First-principles data

Crystal & Case & Method & Remark & Shortest Cl-Ta distance from the solute [Å] & Shortest Cl-Mo distance from the solute [Å] & Shortest Cl-Si distance from the solute [Å] & Bader charge of the Cl solute [e] & Voronoi volume of the Cl solute [Å³] \\
\hline
Cl-for-Si substitution at the commensurate tetragonal MoSi$_2$(110)/bcc Ta(110) interface & most stable site, 1 solute atom per 1.06 nm² of interface area, commensurate at 3:7 surface cells, rotation 24.7°, ε(Ta) = 1.4% and -3.1% & r²SCAN & an idealized interface, with no sites tried inside the Ta & 2.51 & 2.53 & 2.62 & -0.79 & 15.2 \\